Simulation summary

r2SCAN gives the Ni₂₅RhPt₅AuGe₃₀BAs(011) surface (Pm) (slab: large) an adsorption energy of H2O by r2SCAN of -0.50 eV, an adsorption energy of NH3 by r2SCAN of -1.29 eV and an adsorption energy of H2O less that of NH3 by r2SCAN of 0.79 eV.

r2SCAN+U gives Bi3CuO6 (P2/c) a volume of 15.3 Å³/atom.